Zn₃S₂Se (Imm2, #44), -1% biaxial strain in the (010) plane; DFT (PBEsol); V/N: 20.0 Å^3/atom
magnesium cadmium tin oxide Mg₂Cd₃Sn₃O₈ (P4mm, #99); PBE+D3(BJ); V/N: 16.1 Å^3/atom